DFT results

With hybrid DFT (HSE06), we obtain for In2Sn2O7 in Fd-3m a theoretical Eg (direct) of 1.98 eV and a theoretical Eg^SOC of 1.96 eV.